First-principles data

dried amorphous SiO2, with strained, exposed Si and 1.4 free OH per nm², reaction O-H* + InMe3 → O-InMe2* + CH4 (first ligand exchange), 1.45 nm² cell / RPBE//r2SCAN+rVV10 (remark: not checked against measurements; may bind too strongly, as part of the slab is held; one patch of a glass that a learned potential made) / adsorption energy before reaction (negative if bound) 0.05 eV
NbAl3 (space group I4/mmm), Co migration by the vacancy mechanism, on Al's site, paired with a vacancy of Al, rich limits set by the pure elements or spontaneous vacancies, ignoring other compounds / optB86b-vdW on r2SCAN geometries (remark: the same calculation in r2SCAN missed its lab check; diffusion in real samples may be far faster) / activation energy of diffusion with equilibrium vacancies (Nb-rich) 2.97 eV / activation energy of diffusion with equilibrium vacancies (Al-rich) 3.53 eV
isolated Pd adatom at the B-type step (triangular microfacet) on Rh(111) / transition-state theory on PBEsol (remark: the same calculation in r2SCAN+rVV10 missed its lab check on barriers) / rate per path of hopping on the terrace (25 °C) 5.4e+09 s⁻¹ / rate per path of hopping on the terrace (100 °C) 1.7e+10 s⁻¹ / rate per path of hopping on the terrace (250 °C) 6.4e+10 s⁻¹
SiH3CH3 adsorbed on Mo/Si-terminated tetragonal MoSi2(110) / rev-vdW-DF2 / zero-point energy change on adsorption -0.07 eV / net Bader charge on the adsorbate -0.39 e / work function change on adsorption (one adsorbate per 1.25 nm²) -0.02 eV / highest harmonic wavenumber of the adsorbate 3029 cm-1
In-Ga-Zn oxide (amorphous, 1:3:2 metal atomic ratio), O atom (bonded to 2 Ga and 2 Zn; 3.36 Å from the defect) at an O vacancy (charge +2; the missing O was bonded to 3 Ga and 1 Zn; nearest metals Ga at 2.1 Å, Ga at 2.3 Å, Ga at 2.3 Å, Zn at 2.4 Å and Ga at 3.0 Å) / r2SCAN (remark: not checked against measurements; a learned potential made the glass; without the cell's charged background, about 0.2 eV higher per unit of positive charge; with the core hole its sign may differ) / initial-state O 1s binding-energy shift (relative to its element's mean in the defect-free film) 0.60 eV / initial-state O 1s binding-energy shift (relative to the same atom without the defect) 0.60 eV
product complex of the gas-phase ligand exchange Cu(dmap)2 + BCl3 → Cu(dmap)Cl + BCl2OCH(CH2N(CH3)2)(CH3), doublet; dmap: 1-dimethylamino-2-propoxide / ωB97M-V//ωB97X-D3(BJ) (remark: not checked against measurements) / enthalpy at 298 K relative to the separated reactants -217.1 kJ/mol
gaseous NbF4(NEtMe), name: (ethylmethylamido)tetrafluoroniobium / ωB97M-V without VV10//ωB97X-D3(BJ) (remark: not checked against measurements) / mean static electronic polarizability 13.1 Å³
reaction NiH(tmeda)Cl* + H* → Ni(tmeda)Cl* + H2* on Al-terminated NiAl(100), tmeda: tetramethylethylenediamine / rev-vdW-DF2 (remark: this method missed its lab check; the saddle has no imaginary mode on a rigid slab) / activation barrier from the separately adsorbed reactants 1.63 eV
amorphous InGaZnO4 of low density (4.75 g/cm³), nearest metal to an H on metal at an O vacancy holding two H (charge 0) / r2SCAN ΔSCF (remark: not checked against measurements; a learned potential made the glass; some sites include a lasting rearrangement of the glass) / core-level Ga 2p binding-energy shift (relative to its element's mean in the defect-free film, mean over 8 sites where that is Ga) 0.01 eV / core-level Ga 2p binding-energy shift (relative to its element's mean in the defect-free film, lowest of 8 sites where that is Ga) -0.24 eV / core-level Ga 2p binding-energy shift (relative to its element's mean in the defect-free film, highest of 8 sites where that is Ga) 0.29 eV / scatter (1σ) of the core-level Ga 2p binding-energy shift (over 8 sites where that is Ga) 0.18 eV / core-level In 3d binding-energy shift (relative to its element's mean in the defect-free film, mean over 6 sites where that is In) 0.13 eV / core-level In 3d binding-energy shift (relative to its element's mean in the defect-free film, lowest of 6 sites where that is In) -0.12 eV
hydroxylated α-Al₂O₃(0001) slab carrying 15.3 bridging OH groups per square nanometer of surface, Al atom (in AlBr; bonded to Br, and to 3 O of the surface) of the adsorbed product of the step O-H* + O-AlBr2* → (O)2AlBr* + HBr (earlier: AlBr3 monomer binds at O-H and loses Br as HBr), adsorbate coverage of 0.73 per nm² / HSE06 ΔSCF on r2SCAN+rVV10 geometries (remark: not checked against measurements; the product may have lower forms) / core-level Al 2p3/2 binding-energy shift (relative to Al bonded to 3 Br in gaseous AlBr3) -4.46 eV
reaction Ru(acac)2(CO)2* → Ru(acac)2(CO)* + CO* on Al-terminated RuAl(100), acac: acetylacetonate / r2SCAN+rVV10//rev-vdW-DF2 (remark: this method puts whole depositions too far uphill) / reaction energy (each species adsorbed separately) -0.54 eV
reaction O₂* → 2 O* on Ir(211) precovered with 1.6 hfac per nm², 1.82 nm² cell, hfac: hexafluoroacetylacetonate / harmonic transition-state theory on rev-vdW-DF2 (remark: this method missed its lab check on clean surfaces' barriers; any barrier to entering the layer is left out) / log10 of the reaction probability per collision from the gas (300 °C, if the layer doesn't block it) 0.0
fluorinated monoclinic HfO2(-111), with 18.3 F per nm², C atom (bonded to 3 H and Si; one of 3 alike) of intact adsorbed SiHMe3, coverage 0.76 per nm² / r2SCAN ΔSCF on r2SCAN+rVV10 geometries (remark: its lab check passed, but had no case like this; the surface is metastable, as it has a lower form; a bond of the surface opens) / core-level C 1s binding energy (from the vacuum level of the adsorbate-free surface, calibrated to one measured line) 289.81 eV
0.25 ML O(hcp)/Ru(0001)-(2×2), surface Ru atom (bonded to 9 Ru, and to F of the adsorbate; 1.2 Å below the adsorbate-free surface's top heavy atom) beside intact adsorbed CF2, adsorbate coverage of 0.99 per nm² / RPBE ΔSCF on r2SCAN+rVV10 geometries (remark: its lab check passed, but had no case like this; at best metastable, as a reacted form is lower) / core-level Ru 3d5/2 binding energy (from the Fermi level, calibrated to one measured line) 279.58 eV / core-level Ru 3d5/2 binding-energy shift (relative to the substrate's own line) -0.41 eV
a-In-Zn-O (cation ratio In:Zn = 1:2), O atom (bonded to 3 In; 3.24 Å from the defect) at an O vacancy holding one H (charge +1; as H on metal; the missing O was bonded to 2 In and 2 Zn; nearest metals Zn at 1.9 Å, In at 2.3 Å, Zn at 2.6 Å, In at 2.7 Å and Zn at 3.1 Å) / LAK on r2SCAN geometries (remark: such values missed their lab check; a learned potential made the glass) / quadrupole coupling C_Q of ¹⁷O 3.97 MHz
the fourth transition state in the aqueous cleavage of the Si-N bond of Si(NHSiH3)(NH2)2-NHSiH3 (a cluster model of silicon nitride) by H3PO4 with H3O⁺, 3 further explicit waters, etchant at 1 mol/L, its parts already together, associative path; at this point: Si-N breaks / B3LYP-D4/C-PCM / Si-N distance (bond to the leaving group) 2.717 Å / magnitude of the imaginary frequency 87 cm-1
a-Hf₀.₅Zr₀.₅O₂-coated a-SiO₂, O atom (bonded to 1 Zr at 1.90 Å and 1 Hf at 1.96 Å with an angle of 155°; 3.6 Å from the defect's centre; 1.3 Å into the amorphous Hf0.5Zr0.5O2 from the interface) at an O vacancy (charge 0; 2.7 Å into the amorphous Hf0.5Zr0.5O2 from the interface) in a stack / r2SCAN ΔSCF on HSE06 geometries (remark: atoms' shifts narrowly missed their lab check; one small model of the interface) / core-level O 1s binding-energy shift (relative to the same atom without the defect) 0.21 eV
Ru₂Al₃ (space group I4/mmm), Li-for-Al substitution (Li_Al), most favorable crystallographically distinct site / r2SCAN (remark: not checked against measurements) / solution energy (against bulk Li and bulk Al) 1.65 eV
gas-phase protolysis Mo((CH3)3CN)2Cl2 + HI → Mo((CH3)3CN)2ClI + HCl / transition-state theory with Eckart tunneling on ωB97M-V//ωB97X-D3(BJ) (remark: this method missed its lab check on rates) / log10 of the rate constant in cm³ molecule⁻¹ s⁻¹ (100 °C, high-pressure limit) -18.9 / log10 of the rate constant in cm³ molecule⁻¹ s⁻¹ (200 °C, high-pressure limit) -17.7 / log10 of the rate constant in cm³ molecule⁻¹ s⁻¹ (300 °C, high-pressure limit) -16.9 / log10 of the rate constant in cm³ molecule⁻¹ s⁻¹ (400 °C, high-pressure limit) -16.4
SiO2 on Si0.5Ge0.5(001) strained to Si, Si dangling bond (backed by two Si and one Ge, a model of the Pb1 centre) near the interface, 1.0 Å into the Si0.5Ge0.5 from interface 1, total charge 0, reaction: Si• + HF → Si-F + H / HSE06 (remark: one path at one site in one model; a route with other bond changes is lower; the released atom ends up bonded, not free; not checked against measurements) / forward barrier 1.85 eV / reverse barrier 1.57 eV
diffusion of the interstitial N along the coincidence interface of Al3Sc(111) with Ru(0001), near-coincidence match 3:13, rotated through 16.1°, Ru layer strained in plane by 2.7% and 2.7% / RPBE (remark: the same calculation in r2SCAN missed its lab check; an idealized interface) / migration barrier (along [10-1]) 0.90 eV / migration barrier (along [-12-1]) 0.90 eV / migration barrier in the easiest direction minus the bulk's 0.00 eV / migration barrier in the easiest direction minus the bulk's, plus the segregation energy -0.59 eV
clean β-Si₃N₄(0001) surface, C atom (bonded to 2 H, C and Al; one of 2 alike) of intact adsorbed AlEt3, adsorbate coverage of 0.67 per nm² / PBEsol ΔSCF on r2SCAN+rVV10 geometries (remark: not checked against measurements; the surface is metastable, as it has a lower form; at best metastable, as a reacted form is lower) / core-level C 1s binding-energy shift (relative to C bonded to 2 H, C and Al in gaseous AlEt3) 0.12 eV
ZrSiO₄ with an amorphous structure, one Ne atom, at one cell's bottleneck, in a ring of 3 Zr, 2 Si and 5 O atoms, centred 1.99 Å from the nearest atom of the undisturbed glass, closest contact Ne to O 2.25 Å / transition-state theory on r2SCAN+rVV10 (remark: not checked against measurements; a learned potential made the glass; uncertain by an order of magnitude or more; a real film may be far more permeable) / log10 of the permeability in mol/(m s Pa) (that cell's, dilute gas, 25 °C) -40.9 / log10 of the permeability in mol/(m s Pa) (that cell's, dilute gas, 200 °C) -30.9 / log10 of the permeability in mol/(m s Pa) (that cell's, dilute gas, 400 °C) -25.8 / log10 of the permeability in mol/(m s Pa) (that cell's, dilute gas, 900 °C) -20.6
aqueous-phase reaction in which H₂O₂ oxidizes the Si-H bond of a SiH(GeH₃)(OH)-H cluster used to model SiGe, stepwise oxidation mechanism, 3 additional explicit waters, etchant concentration 1 mol/L / r2SCAN-D4/SMD//B3LYP-D4 (remark: this method missed its lab check; the change with temperature is unreliable) / log10 of the Eyring rate per bond in s⁻¹ (80 °C, 1 mol/L of etchant) 0.8